Calculated properties

With PBEsol+DMFT, we obtain for Co4PdNi3 (C2/m, No. 12) a largest lasting moment of a d shell in the paramagnet of 1.171 μB and a largest instantaneous moment of a d shell of 1.733 μB.

Calculations on Ti2WAl (P4/mmm, No. 123) with PBEsol+DMFT yield a largest lasting moment of a d shell in the paramagnet of 0.034 μB and a largest instantaneous moment of a d shell of 1.611 μB.

Calculations on Nb replacing Mo in Ni2Mo3O8 (P6_3mc, No. 186) (1 in every 6 substituted) with PBEsol+DMFT yield a largest lasting moment of a d shell in the paramagnet of 1.899 μB and a largest instantaneous moment of a d shell of 1.935 μB.

With PBEsol+DMFT, we obtain for Hf replacing Fe in FeAl (Pm-3m, No. 221) (1 in every 16 substituted) a largest lasting moment of a d shell in the paramagnet of 0.667 μB and a largest instantaneous moment of a d shell of 1.788 μB.